DFT results

tetragonal Cu2HfSe4Zn [#82], -2% strain applied along the [001] axis
functional: PBEsol
avg. transverse strain εT: 0.857 %

hexagonal N4Nb2TaZr [#187], +1.5% strain applied along the [0001] axis
functional: r2SCAN
avg. transverse strain εT: -0.281 %

tetragonal Al8Co3Ni4Rh [#123], -1.2% strain applied along the [001] axis
functional: LDA
avg. transverse strain εT: 0.501 %

tetragonal MnNi3 [#123], -0.8% strain applied along the [001] axis
functional: PBE
avg. transverse strain εT: 0.310 %

trigonal AlGa2N3 [#156], -1.5% strain applied along the [11-20] axis
functional: LDA
avg. transverse strain εT: 0.376 %

MgZn5O6 [P-3m1], -3% uniaxial strain along [11-20]
functional: PBE
avg. transverse strain εT: 0.981 %

PtHg2 [P4/mmm], +1.5% uniaxial strain along [110]
functional: r2SCAN
avg. transverse strain εT: -0.628 %

rhombohedral Au4BiIn [#146], -3% strain applied along the [0001] axis
functional: PBEsol
avg. transverse strain εT: 1.375 %

Sc2InGaO6 [R3], -1% uniaxial strain along [0001]
functional: PBEsol
avg. transverse strain εT: 0.259 %

tetragonal Cl2KRb [#123], -0.8% strain applied along the [001] axis
functional: PBE
avg. transverse strain εT: 0.087 %

SnSi6C7 [R3m], -0.75% uniaxial strain along [0001]
functional: PBEsol
avg. transverse strain εT: 0.087 %

trigonal GaIn3Se4 [#156], +2% strain applied along the [1-100] axis
functional: PBE+D3(BJ)
avg. transverse strain εT: -0.495 %

trigonal C7GeSi7Sn [#156], +0.5% strain applied along the [0001] axis
functional: PBEsol
avg. transverse strain εT: -0.069 %

Cd2GeSiO6 [R3], +2.4% uniaxial strain along [0001]
functional: r2SCAN
avg. transverse strain εT: -0.461 %

hexagonal AgAl [#187], +0.8% strain applied along the [0001] axis
functional: PBE
avg. transverse strain εT: -0.226 %

hexagonal Mn3Sn2Ti3 [#187], -0.5% strain applied along the [0001] axis
functional: PBE
remark: doubtful
avg. transverse strain εT: 0.125 %